zirconium iron antimonide Zr6FeSb2 [P-62m, hexagonal]
functional: r2SCAN
average volume per atom: 21.2 Å³ per atom

intermetallic WCo2Al3 [P4/mmm, tetragonal]
functional: SevenNet-0 (machine-learned potential)
remark: doubtful: it relaxed to a cell whose proportions differ from the given one's by over 8%
average volume per atom: 13.0 Å³ per atom

Li4OBr2 [I4/mmm], +2% biaxial strain in the (110) plane
functional: r2SCAN
average volume per atom: 15.4 Å³ per atom

MnCo5 [Cmmm]
functional: PBEsol
average volume per atom: 10.5 Å³ per atom

gold manganese selenide Au4MnSe4 [I-42m, tetragonal]
functional: MACE-MPA-0 (machine-learned potential)
average volume per atom: 24.6 Å³ per atom

intermetallic Co7Ni2Cu [P3m1, trigonal], at p = 4 GPa
functional: SevenNet-l3i5 (machine-learned potential)
average volume per atom: 10.7 Å³ per atom

NiPd4In [Cmmm], at 6 GPa
functional: CHGNet 0.3.0 (machine-learned potential)
average volume per atom: 15.0 Å³ per atom

In3GaAl2Sb6 [C222]
functional: r2SCAN
average volume per atom: 32.1 Å³ per atom